Simulation summary

TiSi3TaC5 in P3m1 / WC / density of states within about 0.2 eV of the Fermi energy: 0.305 states/eV per atom
tetragonal Nb₃Si₂ (niobium silicide) in #127, pressurized to 5 GPa / vdW-DF3-opt1 (remark: doubtful: the average over energy may be far from the value at the Fermi level itself, and can even change the other way) / density of states within about 0.2 eV of the Fermi energy: 0.690 states/eV per atom
cubic K₂TaAlO₆ (potassium tantalum aluminum oxide) in #225, uniaxial [001] strain of -1.5% / SOGGA / density of states within about 0.2 eV of the Fermi energy: 0.591 states/eV per atom / strain energy: 2.433 meV/atom / uniaxial stress (+ tensile, − compressive): -4.293 GPa
hexagonal intermetallic Mg₃RuPd₂Sn₃ in #189 / DFT-PBEsol (remark: doubtful) / density of states within about 0.2 eV of the Fermi energy: 0.475 states/eV per atom